We ran PBEsol on the Bi_i^0 defect in Ca2Zn2Bi3 (#2) (28-atom cell, from the pure elements) and found that its formation energy is 1.30 eV.

When a neutral Cu vacancy in Cu2SiTe4 (I-42m) (35-atom cell, from the pure elements) is calculated with vdW-DF3-opt1 (remark: doubtful: it includes the strain energy of another functional's geometry), the formation energy is 0.74 eV.

We ran PET-OMat-S (machine-learned potential) on the Cs_i^0 defect in CsPbBiCl6 (#149) (27-atom cell, from the pure elements) and found that its formation energy is -1.53 eV.

We ran PBEsol on a neutral N vacancy (next to 3 Hf and 3 Zr) in HfZr2TaN4 (P3m1) (32-atom cell, from the pure elements) and found that its formation energy is 3.57 eV.

When the V_Br^0 defect (site 2 of 3) in ZrBr2Cl (#38) (32-atom cell, from the pure elements) is calculated with HSE06+D3(BJ) (remark: doubtful: it includes the strain energy of another functional's geometry), the formation energy is 4.41 eV.

When the V_Mg^0 defect in MgY4AuZn2 (#166) (32-atom cell, from the pure elements) is calculated with r2SCAN+SOC (remark: doubtful: it includes the strain energy of another functional's geometry), the formation energy is 1.20 eV.

When the V_Ge^0 defect in ordered Sn0.5Ge0.5Te (#43) (32-atom cell, from the pure elements) is calculated with HSE06 (remark: doubtful: it includes the strain energy of another functional's geometry), the formation energy is 0.54 eV.

When the V_Se^0 defect in ordered Mg0.5Cd0.5S0.75Se0.25 (#65) (32-atom cell, from the pure elements) is calculated with LDA (remark: doubtful: it includes the strain energy of another functional's geometry), the formation energy is 2.91 eV.

When the V_O^0 defect (next to 2 B) in Ba2PbB6O12 (#148) (42-atom cell, from the pure elements) is calculated with r²SCAN, the formation energy is 5.69 eV.

We ran HSE06 on the V_Se^0 defect in YScSe2 (#164) (36-atom cell, from the pure elements) (remark: doubtful: it includes the strain energy of another functional's geometry) and found that its formation energy is 4.70 eV.

We ran rMS-RPBEl on the H_i^0 defect in Ta3Ti2VC6 (#2) (24-atom cell, from the pure elements) (remark: doubtful: it includes the strain energy of another functional's geometry) and found that its formation energy is 1.51 eV.

When the V_Yb^0 defect in YbAgO2 (#166) (28-atom cell, from the pure elements) is calculated with HSE06 (remark: doubtful: it includes the strain energy of another functional's geometry), the formation energy is 10.93 eV.

We ran HSE06 on the H_i^0 defect in Rb2Na2ThO4 (#12) (27-atom cell, from the pure elements) (remark: doubtful: it includes the strain energy of another functional's geometry) and found that its formation energy is 0.89 eV.

When the V_Ni^0 defect (site 3 of 5) in Mn2FePdNi8 (#38) (24-atom cell, from the pure elements) is calculated with r²SCAN, the formation energy is 2.13 eV.

We ran r²SCAN on a neutral Ni vacancy (next to 4 Fe, 4 Ni and 4 Pt) in Fe2Pt3Ni3 (I4122) (32-atom cell, from the pure elements) and found that its formation energy is 1.49 eV.

We ran PBEsol on a neutral Cd vacancy (site 1 of 4) in Cd4Zn3SeTe6 (R3m) (42-atom cell, from the pure elements) and found that its formation energy is 2.12 eV.

When the V_Al^0 defect (site 1 of 2) in Ga3Al4P7 (#146) (28-atom cell, from the pure elements) is calculated with SCAN+rVV10 (remark: doubtful: it includes the strain energy of another functional's geometry), the formation energy is 5.32 eV.

We ran rVV10 on the V_W^0 defect (site 2 of 2) in TaW3S8 (#44) (24-atom cell, from the pure elements) and found that its formation energy is 4.50 eV.

When a neutral Ta-on-Mo antisite (next to 8 Mo) in Ta3Mo5 (P4/mmm) (32-atom cell, Ta-rich) is calculated with MACE-MPA-0 (machine-learned potential), the formation energy is -0.51 eV.

When a neutral Si vacancy (site 6 of 9) in SnGe2Si13 (Cm) (32-atom cell, from the pure elements) is calculated with LDA (remark: doubtful: it includes the strain energy of another functional's geometry), the formation energy is 2.21 eV.

When the Zn_Sc^0 defect in Sr2ScPt4Zn3 (#115) (40-atom cell, from the pure elements) is calculated with HSE06 (remark: doubtful: it includes the strain energy of another functional's geometry), the formation energy is 0.82 eV.

When the V_N^0 defect in Sc2TiZnN (#123) (30-atom cell, from the pure elements) is calculated with WC (remark: doubtful: it includes the strain energy of another functional's geometry), the formation energy is 5.57 eV.

We ran HSE06 on the Vac_Pd^0 defect in VPd2Au2 (#139) (25-atom cell, from the pure elements) (remark: doubtful: it includes the strain energy of another functional's geometry) and found that its formation energy is 1.84 eV.

When the Cu_i^0 defect in AgIn5S4Se4 (#111) (28-atom cell, from the pure elements) is calculated with LDA (remark: doubtful: it includes the strain energy of another functional's geometry), the formation energy is 0.45 eV.